- carbon (C) (Fd-3m), B_i, in the lowest-energy configuration along its migration path: r2SCAN (remark: this method missed its lab check) charge-state -1 relaxation volume, Fermi level pinned to the valence band edge 12.7 Å³, relaxation volume for q = -1, E_F at the CBM 11.9 Å³